First-principles data

compound	case	theory	zero-point vibrational energy [eV]
gaseous Co(EtCp)F⁻	triplet, anion of: (ethylcyclopentadienyl)fluorocobalt	ωB97X-D3(BJ)	3.821
gaseous Cu(acac)(NMe3)⁺	doublet, cation of: (acetylacetonato)(trimethylamine)copper	ωB97X-D3(BJ)	6.491
gaseous SeCl(NEt2)	name: chloro(diethylamido)selenium	ωB97X-D3(BJ)	3.858
gaseous NbF4(OtBu)	name: (tert-butoxo)tetrafluoroniobium	ωB97X-D3(BJ)	3.693